Computed values

oxygen vacancy close to the interface between amorphous SiO2 and (-201) β-Ga2O3, 2.9 Å into the β-Ga2O3 layer from interface 1, site with 4 gallium neighbours by DFT (r2SCAN) (remark: one site in one model; a metastable level in HSE06; not converged with the cell's size; the same calculation in HSE06 missed its lab check) -> ε(+2/+1) − E_VBM(β-Ga2O3) 2.49 eV, ε(-1/-2) − E_VBM(β-Ga2O3) 2.39 eV
oxygen vacancy close to the interface between amorphous Al2O3 and (-201) β-Ga2O3, distance to interface 1 = 1.4 Å, in a-Al2O3, Al coordination number 3 by DFT (r2SCAN) (remark: one site in one model; a lower structure may be missing; the same calculation in HSE06 missed its lab check) -> ε(+2/0) − E_VBM(β-Ga2O3) 2.95 eV